First-principles data

MgZn3O4 (P3m1), biaxial ε∥ = +2.4%, (0001) plane by r²SCAN => me* 0.24 m_e